Formula  Space group  Functional  Free path beyond which half of the heat is carried at 300 K by the Boltzmann equation in r2SCAN+U [nm]  Share of the heat-carrying phonons' scattering that is by four-phonon collisions at 300 K by the Boltzmann equation in r2SCAN+U [%]
rhombohedral SnMnF₆  R3̄, No. 148  r2SCAN+U  11.8  18.9
CuMg30MnO32  P4/mmm  r2SCAN+U  298.6  3.2
triclinic V₂NiO₆  P1̄, No. 2  r2SCAN+U  32.3  5.7
monoclinic Ti₃Cu₂O₈  C2/m, No. 12  r2SCAN+U  14.7  12.1
monoclinic SrCuS₂O₆  C2/c, No. 15  r2SCAN+U  18.6  13.4
orthorhombic MnCaO₃  Pnma, No. 62  r2SCAN+U  40.7  7.1
SrCu3Sn4O12  Im-3  r2SCAN+U  74.6  5.0
Li3Al2CrO6  C2/m  r2SCAN+U  29.6  10.8
trigonal MnSrTeO₆  P312, No. 149  r2SCAN+U  35.9  5.0
monoclinic WSi₂O₆  C2/c, No. 15  r2SCAN+U  17.2  13.6
monoclinic V₂In₂O₇  C2/m, No. 12  r2SCAN+U  27.4  7.1
tetragonal Cu₃GdBa₂O₆  P4/mmm, No. 123  r2SCAN+U  13.9  8.9